H at the (11-23)[1-100] symmetric tilt grain boundary in hcp Ru, most stable interstitial site, one solute atom per 0.83 nm²
functional: r2SCAN
remark: this method missed its lab check
segregation energy from interstitial solution in bulk ruthenium (negative when the solute is bound): -0.21 eV